* amorphous InGaZnO4, O atom (neighbours Zn at 1.99 Å (which has 4 O), In at 2.15 Å (4 O), In at 2.18 Å (5 O), In at 2.34 Å (6 O); 1.94 Å from the defect) at an O vacancy (charge +2; the missing O was bonded to 2 In and 2 Zn; nearest metals Zn at 2.0 Å, In at 2.2 Å, In at 2.5 Å, Zn at 2.6 Å and Ga at 3.1 Å), 1 eV broadening, energy scale calibrated to ZnO's measured peak: r2SCAN with half a core hole (remark: such values missed their lab check; a learned potential made the glass; includes a lasting rearrangement of the glass) onset of the O K-edge absorption (where the cross-section reaches 0.25 Mb) 531.40 eV, centroid of the O K-edge absorption (over 528 to 548 eV) 538.30 eV, peak energy of the O K-edge absorption (1st of 2 peaks) 533.0 eV, peak energy of the O K-edge absorption (2nd of 2 peaks) 538.6 eV
* O-Ru(PhEt)(Et-chd·H)* on a-SiO2 (4.1 OH per nm²), formed by reaction of Ru(PhEt)(Et-chd) with O-H*, reaction Ru(PhEt)(Et-chd·H)* + H2 → RuH(PhEt)* + Et-chd·H2, 1.45 nm² cell, gas at 10 Pa: transition-state theory on HSE06-D3(BJ)//r2SCAN+rVV10 (remark: not checked against measurements; a higher saddle may lie on the way; a lower path may exist; one patch of a glass that a learned potential made; the precursor's own reaction is doubtful; the slab has a lower form) log10 of the net rate per site in s⁻¹, ignoring competing reactions (150 °C) -2.9, log10 of the net rate per site in s⁻¹, ignoring competing reactions (250 °C) -1.7, log10 of the net rate per site in s⁻¹, ignoring competing reactions (350 °C) -0.9, log10 of the net rate per site in s⁻¹, ignoring competing reactions (450 °C) -0.3